Calculated properties

| formula | symmetry | theory | result |
|---|---|---|---|
| Ag1 Al1 | P-6m2, No. 187 | LDA+SOC | mean density of states in a window of roughly ±0.2 eV centred on EF 0.249 states/eV per atom; Fermi velocity averaged over the Fermi surface 9.541 10⁵ m/s |
| ScWPt2 | Amm2 | PBEsol | mean density of states in a window of roughly ±0.2 eV centred on EF 0.482 states/eV per atom; Fermi velocity averaged over the Fermi surface 2.930 10⁵ m/s |
| Pb1 Si1 | F-43m, No. 216 | PBE | mean density of states in a window of roughly ±0.2 eV centred on EF 0.115 states/eV per atom; energy relative to the I-4m2 phase -116.5 meV/atom |
| Ti4Si3C | Fmmm | PBEsol | mean density of states in a window of roughly ±0.2 eV centred on EF 0.552 states/eV per atom |